According to r²SCAN, Ba2SnGeO6 (R-3m) has a density of 6.85 g/cm³, an energy above competing phases of 36 meV/atom and a cohesive energy of 5.27 eV/atom.

According to r²SCAN, VCr3Ni3 (P21/m) has a density of 7.64 g/cm³, an energy above competing phases of 80 meV/atom, a cohesive energy of 4.20 eV/atom and a states at Fermi level of 0.62 per eV per atom.